NiSi2 [Fm-3m], B on Si's site next to a vacancy of Si, in the lowest form on its migration path
functional: GGA-PBEsol
remark: not checked against measurements
defect relaxation volume: -20.8 Å^3

gaseous TaOBr2, name: dibromooxotantalum
functional: CCSD(T)//ωB97X-D3(BJ)
remark: not checked against measurements
ionization energy without geometry relaxation: 8.87 eV
adiabatic ionization potential: 8.49 eV
EA (vertical): 1.95 eV
adiabatic electron affinity Eea: 2.04 eV
negative-ion vertical detachment energy: 2.09 eV

the gas-phase dissociation AlMe2(StBu) → AlMe(StBu) + CH3
functional: ωB97M-V//ωB97X-D3(BJ)
remark: not checked against measurements
0 K bond dissociation energy: 3.59 eV

interstitial H near the interface of pseudomorphic Si on Si0.75Ge0.25(001), 1.3 Å into the Si from interface 1, bonded to 2 Si at charge +1, bonded to 1 Si at charge -1
functional: r²SCAN
remark: one site in one model; the same calculation in HSE06 missed its lab check
defect transition level (+1/-1) above EV of Si0.75Ge0.25: 0.37 eV

a-InGaZnO4 obtained at a quenching rate of 270 K ps⁻¹, O atom (neighbours Zn at 1.91 Å (which has 4 O), Zn at 1.92 Å (4 O), Zn at 1.97 Å (4 O), Zn at 2.08 Å (4 O)), defect-free, quenched sample 2, 1 eV broadening, energy scale calibrated to ZnO's measured peak
functional: r2SCAN with half a core hole
remark: not checked against measurements; a learned potential made the glass
O K-edge XAS peak cross-section (1st of 3 peaks): 1.45 Mb
oxygen K-edge photoabsorption cross section at peak 2 of 3: 0.95 Mb
absolute height of the 3rd of 3 oxygen K-edge absorption peaks: 0.60 Mb

CH3C(CH3)O adsorbed on Rh(111)
functional: detailed balance with unit sticking on optB88-vdW//rev-vdW-DF2
remark: the same calculation in rev-vdW-DF2 missed its lab check on binding energies
lg(k_des/s⁻¹) at T = 200 °C: 8.9
lg(k_des/s⁻¹) at T = 300 °C: 10.6
lg(k_des/s⁻¹) at T = 400 °C: 11.7

interstitial O in amorphous In-Ga-Zn oxide (In:Ga:Zn = 1:2:1), at a site where it rests at charge 0 as a peroxide ion, with O bonded to Ga at 1.91 Å, Zn at 1.94 Å, and O bonded to Ga at 1.87 Å
functional: r²SCAN
remark: a learned potential made the glass; not checked against measurements, and a related check on crystals missed; a single hole may be bound too weakly; one site in one model
correlation energy U: 0.22 eV

CCC adsorbed on Si-terminated tetragonal WSi2(112)
functional: optB88-vdW//rev-vdW-DF2
remark: the same calculation in rev-vdW-DF2 missed its lab check; the surface itself rearranges
energy of formation from CH4(g) and H2(g): 5.19 eV

a parallel bilayer of H-MoTe2 sliding from AbA BcB to AbA CaC stacking, at -4% biaxial strain, sites lettered from the bottom, anions in capitals
functional: r2SCAN+rVV10
remark: not checked against measurements
Frenkel-Kontorova shear soliton energy: 0.883 eV/nm
tensile-type domain boundary energy (Frenkel-Kontorova): 1.396 eV/nm
tensile domain-wall width w from the Frenkel-Kontorova (FK) model: 7.07 nm

the gas-phase dissociative ionization e⁻ + Te(SiMe3)Cl → TeCl + SiMe3⁺ + 2 e⁻
functional: CCSD(T)//ωB97X-D3(BJ)
remark: not checked against measurements
thermodynamic threshold (T = 0 K): 9.10 eV

H incorporated interstitially just under the mixed Co–Si termination of CoSi(100), the most weakly bound atom of an adsorbed layer of 10.3 H atoms/nm² (8 per cell), with the others left on the surface, most stable site up to 2.15 Å deep
functional: r2SCAN+rVV10 on rescaled rev-vdW-DF2 geometries
remark: the same calculation in rev-vdW-DF2 missed its lab check on pure metals; the slab may have a lower magnetic state; metastable, as a structure with two adatoms bonded lies lower; reference state: metastable, as a structure with two adatoms bonded lies lower
ΔE relative to on-surface H: 1.08 eV

H/Ge(100)-(2×1) at one H per dimer atom, PH3 adsorbed, 1.28 nm² cell
functional: transition-state theory on r2SCAN+rVV10
remark: not checked against measurements
base-10 logarithm of the rate constant for desorption of the intact molecule in s⁻¹ at 150 °C: 12.9

one Ni atom on a free-standing pristine WSe2 monolayer with the trigonal prismatic 1H structure
functional: rev-vdW-DF2 on r2SCAN+rVV10 geometries
remark: not checked against measurements
out-of-plane migration barrier through the layer from the landing site: 1.48 eV

surface dissociation AlH(N(CH3)2)* → AlH* + N(CH3)2* on IrAl(110) with Al/Ir termination
functional: optB88-vdW//rev-vdW-DF2
remark: this method puts whole depositions too far uphill; a bond is so stretched that an adsorbate may be little more than its pieces
ΔE of reaction with adsorbates at infinite separation: 0.82 eV

the gas-phase reaction Ru(C2H5)Cp(CO)2 + SiH(NH2)3 → RuH(C2H5)(CO)2 + Si(NH2)3(cyclo[CHCHCHCHCH]), second reactant: a molecular model of a hydride on nitride; surface modeled: silicon nitride
functional: transition-state theory with Eckart tunneling on ωB97M-V//ωB97X-D3(BJ)
remark: not checked against measurements; another of the model's groups binds in the highest saddle, which may lie too low
log10 of the per-collision reaction probability at 100 °C in the high-pressure limit: -29.6
log10 of the per-collision reaction probability at 200 °C in the high-pressure limit: -25.0
log10 of the per-collision reaction probability at 300 °C in the high-pressure limit: -21.9
log10 of the per-collision reaction probability at 400 °C in the high-pressure limit: -19.8

gaseous SnH2(OMe)2, name: dihydridodimethoxotin
functional: binary-encounter-Bethe (BEB) theory on Hartree-Fock orbitals with an ωB97M-V threshold
remark: not checked against measurements
Maxwellian-averaged ionization rate coefficient at an electron temperature of 2 eV: 2.5e-16 m³/s
Maxwellian-averaged ionization rate coefficient at an electron temperature of 3 eV: 2.2e-15 m³/s
Maxwellian-averaged ionization rate coefficient at an electron temperature of 5 eV: 1.5e-14 m³/s
Maxwellian-averaged ionization rate coefficient at an electron temperature of 10 eV: 8.4e-14 m³/s